Computed values

Calculations on Ba3MoO6 (C2/m) with vdW-DF2 yield a calculated widest gap near the Fermi level of 2.054 eV and a calculated gap between filled and empty levels of 2.054 eV.
With r2SCAN+D3(BJ), we obtain for a two-dimensional crystal of TiSnS3Se (Pm) (number of layers: 2) a cleavage energy of 0.35 J/m².
Calculations on ZrV2B2 (I4/mmm) with DFT-PBEsol (remark: without LO-TO splitting) yield a highest zone-center phonon frequency of 740 cm⁻¹.
With MACE-MPA-0 (machine-learned potential), we obtain for intermetallic Ta6Zn7 (10-11) (R-3m) (t_film = 12.8 Å) a surface energy of 2.07 J/m².
With HSE12s+SOC, we obtain for La8Ge5Bi (I-4) a density of states within about 0.4 eV of the Fermi level of 0.522 states/eV per atom.
With PBEsol+D3, we obtain for the (11-20) surface of InAlSb2 (R3m) (6.7 Å film) (remark: doubtful: it includes the strain energy of another functional's geometry) a surface energy of 0.70 J/m².
With DFT (r2SCAN), we obtain for intermetallic Ag3Sn (100) (Imm2) (t_film = 9.4 Å) a mean distance to the nearest neighbour of 2.819 Å, a distance between the film's outermost nuclei of 8.153 Å and a shortest distance between two atoms of 2.713 Å.
Calculations on substitutional copper on the nickel site (Cu_Ni) in intermetallic InNiSn (F-43m) (1 out of 8) with r2SCAN+rVV10 yield a density of states within about 0.4 eV of the Fermi level of 0.344 states/eV per atom.
With hybrid DFT (HSE06), we obtain for a thin film exposing the (110) face of intermetallic Ta4Rh (approximately 10 Å thick, {310} in cubic notation, with niobium replacing the outermost tantalum) a density of states within about 0.2 eV of the Fermi level of 0.914 states/eV per atom.
Calculations on a neutral vacancy on the potassium sublattice (V_K) in K2NaTiOF5 (I4mm) (periodic cell with 30 atoms) with DFT-PBEsol yield a net spin moment of the cell of 1 μB and a largest spin moment on one atom of 0.382 μB.
With PBEsol+DMFT, we obtain for substitutional niobium on the manganese site (Nb_Mn) in full-Heusler MnCo2Ge (1 out of 8) a largest lasting moment of a d shell in the paramagnet of 3.444 μB and a largest instantaneous moment of a d shell of 3.618 μB.
With DFT (r2SCAN), we obtain for intermetallic Pd3AgAu4In4 (P3m1) a density of 12.87 g/cm³, a mean distance to the nearest neighbour of 2.776 Å, a lattice constant a of 4.645 Å, a lattice constant c of 11.56 Å and a mean distance from Au to its 14 nearest neighbours of 3.065 Å.
Calculations on the (001) face of gallium aluminum nitride (Ga2Al3N5) (C2/m) (t_film = 9.2 Å) with r2SCAN+D3(BJ)-ATM yield an ionization potential of 5.01 eV.
With r2SCAN+D3(BJ), we obtain for Zr3S2Se4 (C2/m) a formation energy of -1.68 eV per atom.
With DFT (r2SCAN), we obtain for scandium nickel germanide (Sc2Ni3Ge2) (Cm) a calculated band gap of 0.00 eV.
Calculations on LaY5Sb4As2 (P1) with PET-OMAD-S (machine-learned potential) yield a formation energy of -1.28 eV per atom.